Computed values

Within r²SCAN+rVV10, the reaction HfCl4 → HfCl3* + Cl* at a full inhibitor layer of butyl(dimethylamino)dimethylsilane (bound by SiMe2(nBu)(NMe2) → SiC8H20N* + ½ H2; 2.0 per nm²) on clean (110) surface of tungsten (slab cell with a surface area of 1.48 nm²) (remark: not checked against measurements; the inhibitors move aside, over an unknown barrier) is found to have a reaction energy to the adsorbed products, relative to the separated reactants of -1.77 eV.
The reaction O-H* + O-AlCl2* → (O)2AlCl* + HCl (later ligand exchange; following O-H* + AlCl3 → O-AlCl2* + HCl; the grafted Al is bonded to one O and one OH of the surface) on amorphous InGaZnO4 with 6.9 OH per nm² (1.16 nm² cell) was studied in ωB97M-V//r²SCAN+rVV10 (remark: not checked against measurements; may be largely strain; one patch of a glass that a learned potential made; other bonds change too), where its energy of reaction to the separated products equals 1.85 eV.
Within rev-vdW-DF2//r²SCAN+rVV10, the reaction O-H* + HfCp2Cl2 → O-Hf(C5H5)2Cl* + HCl (HfCp2Cl2 = dichlorobis(cyclopentadienyl)hafnium) at a full inhibitor layer of bis(dimethylamino)dimethylsilane (bound by SiMe2(NMe2)2 + H* → SiC4H12N* + C2H7N; 1.7 per nm²), less one molecule per cell, on amorphous HfO2 surface with an OH density of 6.7 nm⁻² (slab cell with a surface area of 1.19 nm²) (remark: not checked against measurements; one patch of a glass that a learned potential made) is found to have a net reaction energy with reactants and products at infinite separation of 0.08 eV.
Within optB88-vdW//rev-vdW-DF2, RuF* → Ru* + F* on B-precovered Ru(0001) (23.6 B/nm²) (lateral cell area: 1.02 nm²) (remark: this method puts whole depositions too far uphill; the surface itself rearranges; the layer rearranges into a lower form than its reference; the layer has a lower arrangement that the search missed; the search may have missed a lower arrangement of the layer) is found to have an energy change of the surface reaction, each species adsorbed on its own of -0.60 eV.
Within rev-vdW-DF2//r²SCAN+rVV10, the reaction H* + H* → H2(g) (recombinative desorption) at facing atoms of two dimer rows (Si-H and Ge-H) on H-covered Si(001)-2×1 (2.36 nm² cell) (remark: not checked against measurements; the path was followed in a higher electronic state) is found to have an energy of reaction to the adsorbed products (desorption not included) of 1.91 eV and a desorption energy E_des (gaseous product) of 0.06 eV.
Within rev-vdW-DF2, the elementary step AlH2(CH2CHCH2)* → AlH(CH2CHCH2)* + H* at the Al/Rh-terminated (110) surface of RhAl (remark: this method puts whole depositions too far uphill) is found to have an energy change of the surface reaction, each species adsorbed on its own of -0.14 eV.
the reaction CNH2* → CNH* + H* on N-terminated ε-TaN(10-11) was studied in optB88-vdW//rev-vdW-DF2 (remark: not checked against measurements), where its energy change of the surface reaction, each species adsorbed on its own equals -0.80 eV.
the reaction SiF2I* → SiFI* + F* on Si-terminated CoSi2(111) was studied in optB88-vdW//rev-vdW-DF2 (remark: not checked against measurements), where its energy change of the surface reaction, each species adsorbed on its own equals 0.40 eV.
The reaction N-H* + HfCp2Cl2 → N-Hf(C5H5)2Cl* + HCl (HfCp2Cl2 = dichlorobis(cyclopentadienyl)hafnium) at a full inhibitor layer of acetic acid (bound by AcOH + NH2* → C2H3O2* + NH3; 4.3 per nm²), less one molecule per cell, on amorphous Si3N4 with 4.3 NH2 and 4.3 NH per nm² (1.16 nm² cell) was studied in ωB97M-V//r²SCAN+rVV10 (remark: not checked against measurements; a spectator ligand has slipped on or left its metal; its edge-sharing tetrahedra may be unusually reactive; one patch of a glass that a learned potential made; the slab has a lower form), where its reaction energy to the adsorbed products, relative to the separated reactants equals 1.71 eV.
Within r²SCAN+rVV10, the reaction [C2H3O2]* + HfCl4 → Cl* + [C2H3O2]HfCl3* at a full inhibitor layer of acetic acid (bound by AcOH + OH* → C2H3O2* + H2O; 5.7 per nm²), less one molecule per cell, on wurtzite CoO(0001) with 5.7 bridging OH per nm² (a model of cobalt's native oxide) (1.40 nm² cell) (remark: not checked against measurements; other bonds change too) is found to have a reaction energy to the adsorbed products, relative to the separated reactants of -1.95 eV.
Within RPBE//rev-vdW-DF2, *Ta(CH3)2Cl2 → *Ta(CH3)2Cl + *Cl on TaSi2(10-12) (Si-terminated) (remark: this method puts whole depositions too far uphill; the surface itself rearranges) is found to have an energy change of the surface reaction, each species adsorbed on its own of -0.68 eV.
(CH3)3CN(ads) → CH3C(CH2)(CH3)N(ads) + H(ads) on Si-terminated tetragonal WSi2(112) was studied in optB88-vdW//rev-vdW-DF2 (remark: not checked against measurements), where its energy change of the surface reaction, each species adsorbed on its own equals -0.52 eV.
HI_ads → H_ads + I_ads on IrAl(110), Al/Ir-terminated was studied in r²SCAN+rVV10//rev-vdW-DF2 (remark: not checked against measurements), where its energy change of the surface reaction, each species adsorbed on its own equals -1.97 eV.
Within rev-vdW-DF2//r²SCAN+rVV10, the reaction EtOH → OEt* + H* (by O-H scission; EtOH = ethanol) on clean (111) surface of copper (slab cell with a surface area of 0.88 nm²) (remark: not checked against measurements) is found to have an energy of the adsorbed products relative to the separated reactants, with surface annealing of -0.47 eV.
Within r²SCAN+rVV10//rev-vdW-DF2, the splitting of CH2C(C)CH* into CH2CC* and CH* on the RuAl(100) surface with aluminum as the outermost layer (remark: not checked against measurements) is found to have an energy change of the surface reaction, each species adsorbed on its own of 0.22 eV.
Within r²SCAN+rVV10, the reaction [C4H7O]* + Hf(NMe2)4 → NMe2* + [C4H7O]Hf(NMe2)3* (Hf(NMe2)4 = tetrakis(dimethylamido)hafnium) at a full inhibitor layer of butanal (bound by butanal → C4H7O* + ½ H2; 5.6 per nm²), less one molecule per cell, on TiN (100), bare (slab cell with a surface area of 1.78 nm²) (remark: not checked against measurements) is found to have a reaction energy to the adsorbed products, relative to the separated reactants of 0.45 eV.
the splitting of CH2NH2* into CH2* and NH2* on the Al3Ta(110) surface with aluminum as the outermost layer was studied in r²SCAN+rVV10//rev-vdW-DF2 (remark: not checked against measurements), where its energy change of the surface reaction, each species adsorbed on its own equals -0.68 eV.
The reaction [C4H9O3P]H* + MoF6 → [C4H9O3P]MoF5* + HF at a full inhibitor layer of butylphosphonic acid (bound by BuPO3H2 + OH* → PC4H10O3* + H2O; 3.4 per nm²), less one molecule per cell, on amorphous SiO2 surface with an OH density of 4.1 nm⁻² (slab cell with a surface area of 1.45 nm²) was studied in HSE06-D3(BJ)//r²SCAN+rVV10 (remark: not checked against measurements; one patch of a glass that a learned potential made; the separated products may be too high; the slab has a lower form), where its net reaction energy with reactants and products at infinite separation equals 0.28 eV.
The reaction Si-H + CH3OH → Si-OCH3 + H2 of one molecule with one Si-H bond in a-SiCN:H with 39 at.% H (modeled as Si36N22C28H54) (averaged over 3 representative bonds) was studied in r²SCAN+rVV10 (remark: this method missed its lab check on reaction energies; the glass is a bond-switching model), where its E_products − E_reactants (free molecule and empty glass as reactants, byproduct removed to the gas phase) equals -1.06 eV.
the reaction CHC(O)O* → CC(O)O* + H* on Mo(321) was studied in r²SCAN+rVV10//rev-vdW-DF2 (remark: not checked against measurements), where its energy change of the surface reaction, each species adsorbed on its own equals -0.59 eV.
Al(CH3)2F* → Al(CH3)2* + F* on Rh(211) was studied in rev-vdW-DF2 (remark: this method puts whole depositions too far uphill), where its energy change of the surface reaction, each species adsorbed on its own equals 0.70 eV.
the reaction HCl* → Cl* + H* on Si-terminated NiSi2(111) was studied in optB88-vdW//rev-vdW-DF2 (remark: not checked against measurements), where its energy change of the surface reaction, each species adsorbed on its own equals -1.44 eV.
Within RPBE//rev-vdW-DF2, the reaction IrF2* + H* → IrF* + HF* on Ir(111) (remark: this method puts whole depositions too far uphill) is found to have an energy change of the surface reaction, each species adsorbed on its own of -0.41 eV.
The reaction Si-H* + RuCp2 → Si-Ru(C5H5)* + CpH (RuCp2 = bis(cyclopentadienyl)ruthenium) on 2×1-reconstructed Si(100) with both atoms of each dimer terminated by one H apiece (slab cell with a surface area of 1.18 nm²) was studied in HSE06-D3(BJ)//r²SCAN+rVV10 (remark: not checked against measurements), where its reaction energy to the adsorbed products, relative to the separated reactants equals 0.99 eV, its net reaction energy with reactants and products at infinite separation equals 1.69 eV and its desorption energy E_des of the gas-phase product equals 0.70 eV.
The reaction Mo(CO)6 → Mo(CO)5* + CO at a full inhibitor layer of trichloro(propyl)silane (bound by Si(nPr)Cl3 + H* → SiC3H7Cl2* + HCl; 2.7 per nm²), less one molecule per cell, on amorphous Al2O3 surface with an OH density of 7.2 nm⁻² (slab cell with a surface area of 1.11 nm²) was studied in r²SCAN+rVV10 (remark: not checked against measurements; one patch of a glass that a learned potential made; the separated products may be too high; the slab has a lower form), where its net reaction energy with reactants and products at infinite separation equals 0.39 eV.
The reaction B-N + NH3 → B-NH2 + H-N of one molecule with one B-N bond in amorphous BN with sp² bonding (bond selected as typical, B–N distance 1.5 Å, first shell of 3 N for the attacked B and 3 B for the leaving N, B–N–B angles involving the bond 114°, 115°) was studied in rev-vdW-DF2 on r²SCAN+rVV10 geometries (remark: the same calculation in r2SCAN+rVV10 missed its lab check on reaction energies; the glass is a bond-switching model; other bonds change too), where its reaction energy ΔE referenced to the isolated molecule and the bare glass, negative if favorable equals -0.48 eV.
The reaction H* + H* → H2(g) (recombinative desorption) at neighbouring atoms of two dimers in one row (Si-H and Si-H) on H/Si(001)-(2×1) with one C atom at the nearest like surface site not directly bonded to the active site (lateral cell area of 2.36 nm²) was studied in ωB97M-V//r²SCAN+rVV10 (remark: not checked against measurements), where its energy of reaction to the separated products equals 2.68 eV, its energy of reaction to the adsorbed products (desorption not included) equals 2.62 eV and its desorption energy E_des (gaseous product) equals 0.06 eV.
Within r²SCAN+rVV10, the etch step *TiF3 + *F → TiF4(g) (the Ti is an adatom, and takes F from the terrace) on Ti(0001) with 3.4 F per nm² on its terrace (1.19 nm² cell) (remark: not checked against measurements; r2SCAN+rVV10's magnetism here may be an artefact) is found to have an E_rxn to the isolated products of 4.24 eV, a ΔE_rxn before desorption of the products of 0.32 eV and a desorption energy of the product molecule of 3.91 eV.
the reaction Ni(tmeda)Cl* → Ni(tmeda)* + Cl* on Al/Ni-terminated NiAl(110) (tmeda: tetramethylethylenediamine) was studied in r²SCAN+rVV10//rev-vdW-DF2 (remark: this method puts whole depositions too far uphill), where its energy change of the surface reaction, each species adsorbed on its own equals 0.08 eV.
Within r²SCAN on r²SCAN+rVV10 geometries, the reaction Zn-O + H2O → Zn-OH + H-O of one molecule with one Zn-O bond in Zn2SiO4 glass (one reaction site selected for a low transition state, bond length 1.93 Å, 4 O on the attacked Zn, 1 Si and 2 Zn on the leaving O, angles to that bond at O of 107° and 117°) (remark: the same calculation in r2SCAN+rVV10 missed its lab check on reaction energies; a learned potential made the glass; other bonds change too; the search is unsure in glasses with a metal; the attacked bond doesn't fully break) is found to have a reaction energy ΔE referenced to the isolated molecule and the bare glass, negative if favorable of -0.78 eV.
SiHI2(ads) → SiI2(ads) + H(ads) on Si-terminated tetragonal MoSi2(112) was studied in r²SCAN+rVV10//rev-vdW-DF2 (remark: not checked against measurements; a pose with a barely broken bond is lower), where its energy change of the surface reaction, each species adsorbed on its own equals -0.36 eV.
Within optB88-vdW//rev-vdW-DF2, the splitting of surface-bound CH3C(C)CH2 into surface-bound CH2C(C)CH2 and one hydrogen adatom on the (001) face of beta-Mo2N terminated by molybdenum and nitrogen (remark: not checked against measurements) is found to have an energy change of the surface reaction, each species adsorbed on its own of -0.45 eV.